Simulation summary

a 4-layer stack of InSe in AbbA BccB CbbC BaaB stacking, sites lettered from the bottom, anions in capitals
functional: HSE06 on r²SCAN+rVV10 geometries
remark: not checked against measurements
valence band edge vs. the vacuum level above the top surface (at 0.11 of the way along Γ→K): -5.939 eV
layer 1 contribution to the VBM (layers counted from the bottom): 15 %
layer 2 contribution to the VBM (layers counted from the bottom): 35 %
layer 3 contribution to the VBM (layers counted from the bottom): 35 %
layer 4 contribution to the VBM (layers counted from the bottom): 15 %
Γ-valley conduction band edge Ec relative to the vacuum level on the upper side: -4.420 eV

dissociation of adsorbed CH₃C(CH)C(CH₃)CHO into adsorbed CH₃C(C)C(CH₃)CHO and H on Ru(101̄5)
functional: rev-vdW-DF2
remark: not checked against measurements
reaction energy relative to isolated adsorbed species, without coadsorbate interactions: -0.66 eV

gas-phase dissociation P(SiH3)2⁺ (rearranged) → P(SiH3) + SiH3⁺
functional: ωB97M-V//ωB97X-D3(BJ)
remark: not checked against measurements
energy of dissociation at 0 K: 3.60 eV

HF-dosed SiO₂ (0001) surface (α-quartz, initially 9.7 geminal Si-OH per nm²) after adsorption of 5.6 HF per nm², simulation cell with a 1.44 nm² cross-section parallel to the surface
functional: r²SCAN+rVV10
initial mean Bader charge of surface Si later bonded to 1 added F: 3.35 e
mean Bader charge of surface Si bonded to 1 added F, after modification: 3.36 e
avg. Si-O back bond length, surface before modification, intact bonds, surface Si with 1 added F: 1.620 angstrom
mean bond distance from surface Si carrying 1 added F to its back-bonded O neighbours, intact bonds, after modification: 1.608 angstrom

a Si dangling bond (backed by three Si) near the interface of La-doped HfO2/SiO2 on Si(001), 0.7 Å into the Si from interface 4, the lower (001) face of Si against SiO2
functional: TASK
remark: one site in one model; the same calculation in HSE06 failed its lab check
Hubbard U of the defect level, U_eff, with q = 0 as the middle charge state: 1.00 eV

the reaction AlH(N(CH3)2)* → AlH* + N(CH3)2* on Al-terminated θ-CuAl2(001)
functional: RPBE//rev-vdW-DF2
remark: the surface itself rearranges
intrinsic activation energy of the surface step, from the adsorbed reactant: 0.85 eV

dissociation of adsorbed Co(CH₃N(CH₃)CH₂CHN(CH₃)CH₃) into adsorbed Co and adsorbed CH₃N(CH₃)CH₂CHN(CH₃)CH₃ on Al/Co-terminated CoAl(110)
functional: r²SCAN+rVV10//rev-vdW-DF2
remark: the same calculation in rev-vdW-DF2 missed its lab check; the energy of spin polarization is rev-vdW-DF2's; may be too high, as its change with spin is borrowed; the slab's lower magnetic state isn't used
intrinsic activation energy of the surface step, from the adsorbed reactant: 1.40 eV

one hydrogen atom introduced into the amorphous TiSi structure, single-cell value, strongest binding site, Ti neighbor distances 1.86/1.89/1.92/1.93 Å, w/o ZPE
functional: PBEsol on rescaled r²SCAN geometries
remark: not checked against measurements; a learned potential made the glass
solution energy Es per dissolved atom at the energetically preferred site, from H₂ gas: -0.65 eV